## monoclinic (P21/c) ZrO2 with Sb on 18.8% of the cation sites and compensating vacancies on 4.69% of the O sites, stress-free, one quasi-random Zr26Sb6O61 cell
HSE06 on r2SCAN+rVV10 geometries results
remark: not checked against measurements
calculated bandgap (counting any defect levels): 2.79 eV

## *AlH₂ → *AlH + *H over Pt(111)
harmonic transition-state theory on r2SCAN+rVV10//rev-vdW-DF2 results
remark: the same calculation in rev-vdW-DF2 missed its lab check on barriers
log10 of the reverse rate constant in s⁻¹ at 300 °C, per site at unit coverages: 8.5

## amorphous 5:1:6 indium-gallium-zinc oxide, O atom (bonded to 4 Zn; 3.30 Å from the defect) at interstitial H (charge +1; as a hydroxyl; nearest metals Zn at 2.6 Å, Ga at 2.7 Å, Zn at 2.8 Å, Zn at 2.8 Å and In at 2.9 Å)
HSE06 on r2SCAN geometries results
remark: such values missed their lab check; a learned potential made the glass
¹⁷O quadrupole coupling C_Q (eQV_zz/h): -1.17 MHz

## isolated Ga⁰–Pt⁰ atom pair, for the lowest-energy unrestricted determinant found
scalar-relativistic r2SCAN results
mean-square total spin ⟨S²⟩ at a distance of 1.4 Å: 0.76
mean-square total spin ⟨S²⟩ at a distance of 1.5 Å: 0.76
mean-square total spin ⟨S²⟩ at a distance of 1.6 Å: 0.76
mean-square total spin ⟨S²⟩ at a distance of 1.8 Å: 0.76
mean-square total spin ⟨S²⟩ at a distance of 2 Å: 0.76

## hydroxylated (0001) surface of α-Al₂O₃ with a bridging OH density of 15.3 nm⁻², Al atom (bonded to H and 2 C, and to O of the surface) of intact adsorbed AlHMe2, θ = 0.73 nm⁻²
r2SCAN+rVV10 results
length of the Al–H bond: 1.63 Å
minimum bond distance r_min(Al–C): 1.98 Å
longest Al–C bond: 1.99 Å
adsorbate–surface Al–O bond length: 1.90 Å
height z (z = 0 at the top heavy atom of the adsorbate-free surface): 2.0 Å

## amorphous Si₃₆N₂₂C₂₈H₅₄ (SiCN:H, [H] = 39 at.%), reaction Si-H + HBr → Si-Br + H2 of one molecule with one Si-H bond, average of 3 typical bonds
r2SCAN+rVV10 results
remark: barely checked against measurements; the glass is a bond-switching model; probably about 0.2 eV too low, to judge by coupled cluster on molecules
transition-state energy relative to the gas-phase molecule and pristine glass: 0.87 eV
transition-state energy above the molecule's lowest state beside the bond: 1.34 eV

## bare Co(0001) surface, bis(cyclopentadienyl)cobalt adsorbed on a full inhibitor layer of (dimethylamino)trimethylsilane (bound by SiMe3(NMe2) → SiC5H14N* + ½ H2; 2.0 per nm²), A = 1.47 nm², P = 10 Pa
transition-state theory on rev-vdW-DF2//r2SCAN+rVV10 results
remark: not checked against measurements; its electronic state is in doubt; with estimated vibrations
log10 θ_eq of the intact molecule at 250 °C, neglecting reactions: -7.1

## a-InGaZnO₄ obtained at a quenching rate of 3 K ps⁻¹, Zn atom (neighbours O at 1.98, 2.00, 2.01 and 2.09 Å; H at 1.81 Å; nearest metal Zn at 2.78 Å; 1.81 Å from the defect) at interstitial H (charge 0; as H on metal; nearest metals Zn at 1.8 Å, Zn at 1.9 Å, In at 2.5 Å, Ga at 2.8 Å and Zn at 3.4 Å)
HSE06 on r2SCAN geometries results
remark: a learned potential made the glass; the structure isn't a minimum in HSE06; this form is never the stable one in HSE06
l = 0 component of the spin population in the atom's PAW augmentation sphere: -0.009 electrons
p-orbital spin population in the atom's PAW sphere: 0.001 electrons
d component of the site-projected spin magnetisation (PAW sphere): 0.062 electrons

## a parallel bilayer of Bi2Se3 on InSe in AbbA CaBcA stacking, sites lettered from the bottom, anions in capitals, strained to a common lattice
optB86b-vdW results
remark: not checked against measurements
E_VBM − E_vac (top side): -5.731 eV
conduction band minimum relative to the top vacuum level: -5.020 eV

## (101) face of alpha-cristobalite SiO₂ carrying 4.9 hydroxyls per square nanometre as single silanols, C atom (in a molecule with no bond to the surface; bonded to 2 H, N and C; one of 4 alike) of intact adsorbed SiH2(NEt2)2, θ = 0.61 nm⁻²
r2SCAN on r2SCAN+rVV10 geometries results
Bader charge on C in the ground state: 0.37 e
Bader charge on core-ionised C, counting the hole's positive charge: -0.75 e
number of electrons gained by the adsorbate on core-hole formation from Bader analysis, which overestimates the charge transfer: 0.06
spread of initial-state C 1s binding-energy shifts over like sites (maximum minus minimum): 0.25 eV

## wurtzite AlN with Gd on 16.7% of the cation sites, (0001) film at -2% biaxial strain, one quasi-random Al40Gd8N48 cell
HSE06 on r2SCAN+rVV10 geometries results
remark: this method missed its lab check; 4f levels left out
calculated bandgap (counting any defect levels): 4.51 eV

## Pd_Al in Al₃Sc(111) (top surface layer, Al/Sc-terminated)
rev-vdW-DF2 results
remark: this method missed its lab check on pure metals
substitutional energy of Pd at the Al site (μ_Pd and μ_Al from the pure solids): -0.54 eV
E_seg (vs. equivalent site 4.9 Å deep, negative when this site is preferred): 0.35 eV

## gas-phase ion-pair formation e⁻ + SnH3(OSiMe3) → SnH3⁻ + OSiMe3⁺ (rearranged) + e⁻
PBE0-D3(BJ)//ωB97X-D3(BJ) results
remark: not checked against measurements
thermochemical threshold at 0 K: 8.08 eV

## copper (557) surface (space group Fm-3m), off-cut from (111), not reconstructed
RPBE on rescaled PBEsol geometries results
remark: not checked against measurements
surface energy: 1.19 J m-2
measured: Cu (Fm-3m): mean surface energy = 1.78 J/m²

## bare (-111)-oriented monoclinic HfO₂ surface, one impact of a neutral 75 eV Ar atom, incident along the normal, aimed at a point 0.1 Å from the highest Hf atom, on a line that passes 1.69 Å from O at the top and 0.10 Å from Hf 0.9 Å below the top, slab at 0 K
r2SCAN molecular dynamics results
remark: the pseudopotentials make the closest collision's repulsion too high; one trajectory, not a mean
final kinetic energy of the remaining atoms after 471 fs: 9.89 eV
final potential energy gain after 471 fs: 17.20 eV
heat carried away to the surrounding material via damping during the entire 471 fs simulation: 16.61 eV

## pristine Ru(0001), surface Ru atom (bonded to H and 9 Ru, and to C of the adsorbate; level with the adsorbate-free surface's top heavy atom) beside intact adsorbed CH2, θ = 0.99 nm⁻²
RPBE ΔSCF on r2SCAN+rVV10 geometries results
BE(Ru 3d5/2) relative to the Fermi edge with single-line experimental calibration: 279.82 eV
E_B(Ru 3d5/2) − E_B(substrate Ru 3d5/2): -0.17 eV

## zinc-blende gallium arsenide, As–vacancy complex (As_Ga–V_Ga), ground-state structure at each charge state q
DD-r2SCAN results
relaxation volume for q = -1, E_F at the VBM: -13.2 Å³
relaxation volume in charge state -1 with the Fermi level at the conduction band minimum: -31.5 Å³
minimum dE_f/dε over defect orientations for biaxial tensile strain in the (001) plane, q = -1, E_F at the VBM: 70 meV/%
upper bound over defect orientations of the formation energy change per unit tensile biaxial strain in the (001) plane, charge -1, Fermi level at VBM: 71 meV/%
dE_f/dε for uniaxial stress ∥ [110] (ε > 0 in tension, q = -1, E_F = E_VBM, min. over orientations): 28 meV/%
maximum strain derivative of the defect formation energy over orientations, uniaxial tension along [110], charge state -1, Fermi level at the VBM: 42 meV/%

## CHC(C)OH/Rh(211) adsorption system
rev-vdW-DF2 results
net adsorbate charge (Bader partitioning of the electron density): -0.41 e
ΔΦ (after minus before adsorption) at one adsorbate per 1.07 nm²: -0.15 eV
largest harmonic frequency of the adsorbed species: 3416 1/cm

## Si(111) with one F on each top Si atom, etch step (*Si)3Si• + COF2(g) → (*Si)3SiF + COF(g) (the dangling bond taking F from COF2), in-plane supercell area: 1.15 nm2
r2SCAN+rVV10 results
interatomic Si-F distance in the activated complex (bond made by the reaction): 1.98 Å
fluorine-carbon distance in the transition-state geometry, for the bond that breaks: 1.67 Å
lower bound on ν‡, the imaginary frequency at the saddle point: 673 1/cm

## the aqueous reaction H2O + Hf(OH)3(NHHf(OH)3) → Hf(OH)3(NH2) + Hf(OH)4, undissociated molecules at 1 mol/L in pure water, no explicit solvent
r2SCAN-D4/SMD//B3LYP-D4 results
remark: checked against only a few measurements
ΔG of reaction (25 °C): -60.3 kJ mol⁻¹

## SiH(NMe2)3 adsorbed on bare θ-TaN(0001), ending in Ta, undissociated, 1.12 molecules/nm²
r2SCAN+rVV10 results
remark: the surface is metastable, as it has a lower form; at best metastable, as a reacted form is lower in r2SCAN+rVV10
Bader net charge on the adsorbed molecule or its fragments: -0.94 e
change in surface work function due to the adsorbate: -1.86 eV

## transition-state structure for Cl diffusing into RuAl(100) (Al termination), θ_Cl = 1.4 atoms/nm², between the lowest surface minimum and the lowest subsurface minimum at depth ≤ 2.15 Å
rev-vdW-DF2 results
remark: the saddle leads to a state with a displaced host atom
lower of the two Cl vibrational frequencies perpendicular to the path (host atoms fixed): 302 1/cm
vibrational wavenumber of Cl in the frozen host (upper of two modes normal to the path): 335 1/cm

## SiH₂(OH)-Si(SiH₃)₃ + CH3CO3H reaction (aqueous Si-Si oxidation, cluster model of Si), 1 M etchant, 3 extra explicit solvent waters, competing path to the lowest found, oxidation in multiple steps
PBE0-D3(BJ)/SMD//B3LYP-D4 results
remark: this method missed its lab check
ΔG‡(25 °C, largest rise from reactants or any earlier minimum): 65.6 kJ mol⁻¹

## V_O–N complex near the a-Al₂O₃/a-InGaZnO₄ interface, at a depth of 2.4 Å in amorphous InGaZnO₄ from interface 1
TASK results
remark: one site in one model; a metastable level in HSE06; the glass itself may hold the carrier; includes a wider rearrangement of the stack; the same calculation in HSE06 missed its lab check
(+1/0) charge transition level above the a-InGaZnO₄ VBM: 0.64 eV

## amorphous 1:3:6 indium-gallium-zinc oxide, O atom (bonded to 1 In, 1 Ga and 1 Zn; to 1 In and 2 Zn without the defect; 1.80 Å from the defect) at an O vacancy (charge +2; the missing O was bonded to 2 Ga and 1 Zn; nearest metals Ga at 1.8 Å, Zn at 2.0 Å, Ga at 2.7 Å, Zn at 3.0 Å and Zn at 3.5 Å)
LAK on r2SCAN geometries results
remark: such values missed their lab check; a learned potential made the glass; includes a lasting rearrangement of the glass
¹⁷O quadrupole coupling C_Q (eQV_zz/h): 5.39 MHz

## Σ13 (320)[001] symmetric tilt grain boundary in rutile SnO2
PBEsol results
remark: not checked against measurements; may depend on the cell's size
work of separation, W_sep: 1.12 J m-2

## reaction of H₃O⁺(aq) with the SnO₂ model cluster Sn(OH)₃-OSn(OH)₃ that hydrolyzes the Sn–O bond, hydrolysis reaction, 6 additional explicit waters, etchant concentration 1 mol/L
PBE0-D3(BJ)/SMD//B3LYP-D4 results
remark: this method missed its lab check; includes the metal's uptake of water; the metal may hold too few waters; forms with a further bridge, which can be much lower, were left out
Gibbs free energy of the reactant complex relative to the separated reactants at 25 °C: -80.7 kJ mol⁻¹
Gibbs free energy of activation for Sn–O bond cleavage at 25 °C relative to the separated reactants: -42.4 kJ mol⁻¹
Gibbs energy ΔG of the post-reactive complex relative to the reactants at infinite separation (25 °C): -44.1 kJ mol⁻¹

## gas-phase reaction GeMe3(NHiPr) → GeHMe3 + HN=CMe2
transition-state theory on PBE0-D3(BJ) results
remark: not checked against measurements
log10 of the HPL rate constant k∞ in s⁻¹ at 200 °C: -18.9
log10 of the HPL rate constant k∞ in s⁻¹ at 300 °C: -13.4
log10 of the HPL rate constant k∞ in s⁻¹ at 400 °C: -9.4

## gas-phase dissociative electron attachment e⁻ + Nb(vinyl)Cl4 → Nb(vinyl)Cl3 + Cl⁻
PBE0-D3(BJ)//ωB97X-D3(BJ) results
remark: not checked against measurements
thermochemical threshold at 0 K: -0.41 eV

## substitutional I on one Al site 1.1 Å below the Al-terminated Al₃Ta(110) surface, off-site relaxation of I
rev-vdW-DF2 results
remark: metastable, as the impurity lies lower away from the site
I height above the topmost atoms of the clean surface: 0.51 Å
I displacement from the ideal lattice site: 1.56 Å
I–Al nearest-neighbour distance: 2.84 Å
I–Ta nearest-neighbour distance: 3.11 Å
Bader charge on I: -0.83 e
maximum relaxation distance of any host atom: 0.27 Å

## clean Si-Co-Si trilayer-terminated CoSi₂(111), surface Si atom (bonded to 3 Co and Si, and to C of the adsorbate; level with the adsorbate-free surface's top heavy atom) beside intact adsorbed HCHO, θ = 0.91 nm⁻²
r2SCAN ΔSCF on r2SCAN+rVV10 geometries results
remark: its lab check passed, but had no case like this
BE(Si 2p3/2) relative to the Fermi edge with single-line experimental calibration: 98.96 eV
E_B(Si 2p3/2) − E_B(substrate Si 2p3/2): -0.43 eV
initial-state contribution to the Si 2p3/2 core-level shift relative to the substrate peak: -0.32 eV
final-state (screening) contribution to the Si 2p3/2 binding energy shift from the substrate line: -0.11 eV

## N-doped tetragonal (P42/nmc) HfO₂ with N on 9.38% of anion sites and charge-compensating O vacancies on 4.69% of O sites, relaxed lattice, Hf₃₂O₅₅N₆ simulation cell
PBEsol results
remark: not checked against measurements; the tetragonal cell has distorted in this method
min(a_pc, b_pc, c_pc): 5.059 Å
intermediate pseudocubic lattice constant: 5.060 Å
maximum pseudocubic lattice parameter: 5.118 Å